Calculated properties

HSE run on lithium thallium fluoride (LiTl₃F₆) in Fm3̄m finished: formation energy = -2.09 eV atom⁻¹
GGA-PBE run on SrIr4B4 in P42/n finished: formation energy = -0.46 eV atom⁻¹